Cd2HgS2Se in P3m1, (11-20)-oriented surface, 8.6 Å thin film / WC / VBM depth below vacuum 5.80 eV
Cd2Cl6Mg in P-31m, nanosheet, 3-layer / revPBE+D3(BJ) / VBM depth below vacuum 8.00 eV